{"compound": "exit-channel complex of the gas-phase NiCl2 + SiH3 → NiCl + SiH3Cl abstraction", "system": "doublet", "method": "ωB97X-D3(BJ)", "summed atomic spin populations Σρ_spin of the reactant 1 fragment": 0.95}
{"compound": "AlMe2Cl adsorbed on fluorinated bixbyite Y2O3(111), with 9.3 F per nm²", "system": "coverage 0.52 per nm², intact", "method": "HSE06-D3//r2SCAN+rVV10", "remark": "not checked against measurements; one of several forms of this termination", "adsorption energy relative to half a free dimethylaluminium chloride molecule, [AlMe2Cl]2 [eV]": -2.07}
{"compound": "BN", "space_group": "F-43m, cubic", "system": "substitutional C on the B site (C_B), charge +1", "method": "DFT-r2SCAN", "isotropic on-site force constant of C [eV/Å²]": 39.5}
{"compound": "CoSi(310) surface", "space_group": "P213, cubic", "system": "outer planes as cut: Si/Co/Si/Co at depths of 0.0/0.1/0.4/0.6 Å", "method": "RPBE//rev-vdW-DF2", "remark": "not checked against measurements", "work function φ [eV]": 4.46, "observed": "CoSi (P213): work function 4.87 eV (polycrystal)"}
{"compound": "neutral complex [Ru(C2O4)(OH)(H2O)3] in water", "system": "octahedral, doublet, ligand bound by 2 carboxyl O; ligand, in any protonation state: oxalate", "method": "B3LYP-D4/C-PCM with no outer waters", "harmonic frequency of the highest-energy normal mode [cm^-1]": 3800}
{"compound": "iron in place of indium plus added hydrogen close to where amorphous Al2O3 meets the (001) surface of bixbyite-phase In2O3", "system": "3.7 Å into the bixbyite In2O3 from interface 1", "method": "DFT-HSE06", "remark": "one site in one model", "net spin polarization N↑ − N↓ in charge state 0 [Bohr magnetons]": 4, "maximum Hirshfeld spin moment on a single atom (Fe), charge state 0 [Bohr magnetons]": 3.66}
{"compound": "elementary step AlH(CH3)2I* + * → AlH(CH3)2* + I* on θ-CuAl2(001) with Al termination", "method": "rev-vdW-DF2", "breaking Al-I bond distance at the TS [Å]": 4.20, "TS imaginary mode frequency with a frozen slab (absolute value) [cm^-1]": 12, "net Bader charge of the adsorbate at the transition state [e]": -1.00, "ΔE_ZPE‡ for the forward reaction [eV]": -0.01}
{"compound": "zb-Al0.75Sc0.25N:O (6.25% of anion sites) with compensating cation vacancies (2.08% of cation sites)", "system": "stress-free, one quasi-random Al35Sc12N45O3 cell", "method": "HSE06 on r2SCAN+rVV10 geometries", "remark": "this method missed its lab check", "computed VBM–CBM gap (counting any defect levels) [eV]": 3.16}
{"compound": "pristine Mo(110)", "system": "band of the in-plane vibration of H bonded to three Mo (the lower in wavenumber of 2 such; one mode per cell) at the reacting site before the step F* + H* → HF (earlier: HF dissociates at a bond to H), 1.1 nm² cell", "method": "rev-vdW-DF2", "remark": "not checked against measurements", "infrared intensity per cell for polarization perpendicular to the surface [km/mol]": 0.2}
{"compound": "tetragonal (P42/nmc) ZrO2 with Ce on 6.25% of the cation sites", "system": "clamped to the polar phase's (001) plane at -1% biaxial strain, in its own lowest orientation, one quasi-random Zr30Ce2O64 cell", "method": "HSE06 on r2SCAN+rVV10 geometries", "remark": "the same calculation in r2SCAN+rVV10 missed its lab check", "energy difference from the polar Pca2_1 film, E − E_film(Pca2_1) [meV per formula unit]": 20.6}
{"compound": "gas-phase dissociative ionization e⁻ + PMe2(iPr) → PMe2 + iPr⁺ + 2 e⁻", "method": "r2SCAN-D4//ωB97X-D3(BJ)", "remark": "not checked against measurements", "thermodynamic energy threshold E_thr at 0 K [eV]": 9.98}
{"compound": "OH-terminated amorphous Al2O3 (7.2 OH nm⁻²)", "system": "MoF6 adsorbed on a full inhibitor layer of acetic acid (bound by AcOH + OH* → C2H3O2* + H2O; 5.4 per nm²), less one molecule per cell,, 1.11 nm² cell", "method": "transition-state theory on r2SCAN+rVV10", "remark": "not checked against measurements; one patch of a glass that a learned potential made; the reference layer relaxed to a lower form; the slab has a lower form; with estimated vibrations", "activation energy for molecular desorption from the Arrhenius equation at 400 °C [eV]": 0.42, "log₁₀ of the Arrhenius prefactor for desorption of the intact molecule, in s⁻¹, at 400 °C": 15.3, "250 °C rate constant for desorption as the intact molecule, as log10(k/s⁻¹)": 11.2, "400 °C rate constant for desorption as the intact molecule, as log10(k/s⁻¹)": 12.2, "550 °C rate constant for desorption as the intact molecule, as log10(k/s⁻¹)": 12.7}
{"compound": "the gas-phase reaction Al(CH3CH(CH2)CH3)2Cl → Al(CH3CH(CH2)CH3)(CH3CHCH2)Cl + CH3", "method": "a collision-limit estimate on CCSD(T)//PBE0-D3(BJ) with Lindemann falloff", "remark": "not checked against measurements", "log k upper limit (base 10, k in s⁻¹) at 300 °C and 100 Pa N2": -10.4}
{"compound": "β-Si3N4(0001) bearing 6.0 NH2 groups and 6.0 NH groups per nm²", "system": "reaction N-BCl2* + N2H4 → N-BCl(NHNH2)* + HCl (co-reactant's ligand exchange; following N-H* + BCl3 → N-BCl2* + HCl; the grafted B is bonded to one NH of the surface), 1.50 nm² cell", "method": "HSE06-D3(BJ)//r2SCAN+rVV10", "remark": "r2SCAN+rVV10 missed its lab check on barriers", "ΔE‡ (from the adsorbed state) [eV]": 0.61, "saddle-point energy relative to the separated reactants [eV]": -0.50, "Eb,rev referenced to the adsorbed products [eV]": 0.14, "overall energy barrier including desorption (largest rise from any state to a later one) [eV]": 0.83}
{"compound": "gas-phase reaction cyclo[C(CH(CH3)2)CH2CH2CH(CH3)CH2CH] → cyclo[C(CH(CH3)2)CHCH2CH(CH3)CHCH] + H2", "method": "optB88-vdW//PBE0-D3(BJ)", "remark": "the same calculation in ωB97M-V missed its lab check on main-group barriers", "ΔH‡ at 298 K for one step [kJ mol⁻¹]": 220.9}
{"compound": "ligand dissociation step Al(CH3CH(CH2)CH3)I_ads → AlI_ads + CH3CH(CH2)CH3_ads on the Al-terminated Al3Ti(110) slab", "method": "r2SCAN+rVV10//rev-vdW-DF2", "remark": "this method puts whole depositions too far uphill", "ΔrE for separately adsorbed species [eV]": 0.55}
{"compound": "step Al(N(CH3)2)(CH3)* → Al(CH3)* + N(CH3)2* on the Al/Sc-terminated Al3Sc(111) surface", "method": "rev-vdW-DF2", "remark": "the saddle has no imaginary mode on a rigid slab", "breaking Al-N bond distance at the TS [Å]": 3.21, "ΔE_ZPE‡ for the forward reaction [eV]": -0.05}
{"compound": "clean GaAs(110) surface", "system": "C atom (bonded to H and 2 C) of intact adsorbed acetylacetone (enol), coverage 0.74 per nm²", "method": "r2SCAN ΔSCF on r2SCAN+rVV10 geometries", "remark": "its lab check passed, but had no case like this; less sure, as electrons probably drifted into a level that the hole pulls down", "C 1s binding energy (referenced to the vacuum level of the adsorbate-free surface, calibrated to one measured line) [eV]": 290.05}
{"compound": "initially bare m-HfO2(-111) after adsorption of 5.3 HF/nm²", "system": "1.31 nm² cell", "method": "r2SCAN+rVV10", "remark": "a rebuilt layer, which a real surface needn't reach; from a provisional projection", "bond-averaged F-Hf ICOHP for added F atoms with Hf coordination number 1 [eV]": -5.79, "mean F-Hf bond order (ICOBI) for added F bonded to 1 Hf": 0.64}
{"compound": "single Hf adatom on substrate-free graphene with a Stone-Wales defect", "method": "RPBE on r2SCAN+rVV10 geometries", "remark": "not checked against measurements", "energy barrier for passing through the monolayer from the landing site [eV]": 3.34}
{"compound": "missing O atom near the SiO2-on-Si3N4 interface", "system": "0.2 Å into the amorphous SiO2 from interface 2, at a site bonded to 2 Si", "method": "DFT-HSE06", "remark": "one site in one model; the defect moves or rebonds away from this site", "net spin polarization N↑ − N↓ in charge state +1 [Bohr magnetons]": 1, "shortest Si-Si distance across the vacancy in charge state +1 [Å]": 3.11, "maximum Hirshfeld spin moment on a single atom (Si), charge state +1 [Bohr magnetons]": 0.63}
{"compound": "(2×1)-reconstructed Si(100) carrying one Cl on every dimer atom", "system": "etch step (*Ge)(*Si)SiCl2 + HCl(g) → (*Si)SiCl3 + *GeH (HCl breaking the Si-Ge back bond; once the site has reacted with 1 Cl2; Ge in place of one of the site's Si neighbours), 1.18 nm² cell", "method": "transition-state theory on HSE06-D3(BJ)//r2SCAN+rVV10 with a ωB97M-V cluster correction", "remark": "r2SCAN+rVV10 missed its lab check on barriers; includes the strain of a crowded layer", "log10 of the rate in s⁻¹ at which a free site reacts over the barrier with the gas at 1 Torr, 25 °C": -23.4, "log10 of the rate in s⁻¹ at which a free site reacts over the barrier with the gas at 1 Torr, 250 °C": -12.2, "log10 of the rate in s⁻¹ at which a free site reacts over the barrier with the gas at 1 Torr, 600 °C": -6.1, "log10(k/s⁻¹) from the adsorbed state at 25 °C": -16.4}
{"compound": "bare W(110)", "system": "reaction HfCp(NMe2)3 → C11H22HfN3* + H* (by C-H scission; HfCp(NMe2)3 = (cyclopentadienyl)tris(dimethylamido)hafnium) at a full inhibitor layer of (dimethylamino)trimethylsilane (bound by SiMe3(NMe2) → SiC5H14N* + ½ H2; 2.0 per nm²), less one molecule per cell,, 1.48 nm² cell", "method": "rev-vdW-DF2//r2SCAN+rVV10", "remark": "not checked against measurements; an unconfirmed saddle", "ETS − E(separated reactants) [eV]": -0.96, "barrier height measured from the adsorbed state [eV]": 0.90, "ΔE‡ shift of the TS level by the inhibitor (inhibited − uninhibited, best site on each) [eV]": 1.71}
{"compound": "InGaZnO4", "space_group": "P2/m, monoclinic", "system": "substitutional Fe on the Ga site (Fe_Ga), Ga and Zn ordered in rows, charge 0, spin 5/2, about Cs symmetry, nucleus: Fe with 5 O at 1.89 to 2.17 Å, part of the defect and with the most spin", "method": "DD-PBE0 on HSE06 geometries", "spin-up minus spin-down electron count in the atom's Voronoi cell [electrons]": 4.251}
{"compound": "the aqueous cleavage of the Si-O bond of Si(OH)-O at a corner of the cube Si8O12, whose other corners bear H (a cluster model of SiO2) by water", "system": "3 further explicit waters, in pure water, associative path", "method": "r2SCAN-D4/SMD//B3LYP-D4", "remark": "this method missed its lab check; the change with temperature is unreliable", "base-10 logarithm of the per-bond Eyring rate (s⁻¹) in neat water at 80 °C": -1.5, "base-10 logarithm of the per-bond Eyring rate (s⁻¹) in neat water at 160 °C": -0.6}
{"compound": "polar dissociation of an isolated AlCl3(OH2) molecule to AlCl3⁻ and H2O⁺ by electron impact", "method": "ωB97M-V//ωB97X-D3(BJ)", "remark": "not checked against measurements", "thermodynamic energy threshold E_thr at 0 K [eV]": 12.36}
{"compound": "Mo(NH2)Cl3 on Mo/N-terminated β-Mo2N(001)", "method": "RPBE//rev-vdW-DF2", "remark": "the same calculation in rev-vdW-DF2 missed its lab check", "formation energy relative to Mo(s), HCl(g), NH3(g) and H2(g) [eV]": -4.02}
{"compound": "zinc blende Al0.67Sc0.33N with Ca on 4.17% of the cation sites and O on 4.17% of the anion sites", "system": "stress-free, one quasi-random Al30Sc16Ca2N46O2 cell", "method": "DFT-r2SCAN", "remark": "not checked against measurements", "energy above the wurtzite phase [meV per formula unit]": 127.0}
{"compound": "gas-phase reaction GaCpMe2 → GaCpMe + Me", "method": "a collision-limit estimate on r2SCAN-D4//PBE0-D3(BJ)", "remark": "not checked against measurements", "common logarithm of an upper bound on the high-pressure-limit rate constant in s⁻¹ at 200 °C": -12.8, "common logarithm of an upper bound on the high-pressure-limit rate constant in s⁻¹ at 300 °C": -7.4, "common logarithm of an upper bound on the high-pressure-limit rate constant in s⁻¹ at 400 °C": -3.5}
{"compound": "freestanding (111)-oriented Hf0.5Zr0.5O2 thin film 5 cation layers thick, cut from the ferroelectric orthorhombic Pca2_1 phase", "system": "polar axis c, Hf and Zr in alternate planes, bare", "method": "r2SCAN+rVV10", "remark": "this method missed its lab check", "percent change in the distance between cation planes 1 and 2 with respect to the bulk (counting from the positively polarized surface) [%]": 0.1, "percent change in the distance between cation planes 2 and 3 with respect to the bulk (counting from the positively polarized surface) [%]": 0.5, "percent change in the distance between cation planes 3 and 4 with respect to the bulk (counting from the positively polarized surface) [%]": 0.4, "percent change in the distance between cation planes 4 and 5 with respect to the bulk (counting from the positively polarized surface) [%]": 0.0}
{"compound": "bare Ir(111) surface", "system": "intact adsorbed MoF6, coverage 0.98 per nm²", "method": "r2SCAN on r2SCAN+rVV10 geometries", "remark": "partly dissociated, with a bond stretched by over 18%", "work function after adsorption [eV]": 6.60}
{"compound": "(3 NH2 + 1 NH3) per 4 top Al atoms on AlN(0001)", "system": "reaction N-H* + MoOF4 → N-MoOF3* + HF, 1.00 nm² cell", "method": "HSE06-D3(BJ)//r2SCAN+rVV10", "remark": "r2SCAN+rVV10 missed its lab check on barriers; an unconfirmed saddle; other bonds change too; the polar slab has an unscreened field; the saddle may be that of another motion", "ETS − E(separated reactants) [eV]": -0.54}